Computed values

Formula; Space group; Method; Result; measured
Pd6CsTe2; No. 123; DFT (r2SCAN); "elastic shear modulus 19 GPa; Young's modulus 50 GPa"; -
Mg6AsP3; Ia-3; r2SCAN+rVV10; V/N 22 Å^3/atom; -
GaSc2ZnCuO6; No. 10; hybrid DFT (HSE06); calculated electronic band gap 3.0 eV; -
Pt8CsSi8; No. 89; DFT (r2SCAN); V/N 19 Å^3/atom; -
BiInZr; No. 129; r2SCAN+rVV10; "density ρ 9.26 g/cm^3; cohesion energy 4.05 eV atom⁻¹; electronic density of states at the Fermi level N(EF) 0.664 per eV per atom"; -
CuNi2S4; Fd-3m; DFT (r2SCAN); bulk elastic modulus 110 GPa; -
WTiB2; No. 63; DFT (r2SCAN); "elastic shear modulus 222 GPa; Young's modulus 531 GPa"; -
InPd8B(10-11) surface; No. 148; DFT (r2SCAN); surface energy σ 1.6 J/m^2; -
Al2ScB4; No. 166; DFT (r2SCAN); V/N 10 Å^3/atom; -
Al2ReWB2; No. 38; DFT (r2SCAN); bulk elastic modulus 251 GPa; -
Hf2N2Te; No. 131; DFT (r2SCAN); calculated electronic band gap 0.8 eV; -
Zn3Zr; No. 225; DFT (r2SCAN); formation energy per atom -0.2 eV atom⁻¹; -
Zr; Cmcm; DFT (r2SCAN); "elastic shear modulus 41 GPa; Young's modulus 109 GPa"; "Zr (α (hcp), P63/mmc): Young's modulus = 99 GPa; Zr (α, hcp, P63/mmc): shear modulus = 36.4 GPa"
RhBaSi; No. 129; DFT (r2SCAN); "density ρ 5.27 g/cm^3; cohesion energy 4.90 eV atom⁻¹; electronic density of states at the Fermi level N(EF) 0.434 per eV per atom"; -
W2As3; No. 12; DFT (r2SCAN); formation energy per atom 0.0 eV atom⁻¹; -
BiAcO2Te; No. 107; r2SCAN+rVV10; V/N 22 Å^3/atom; -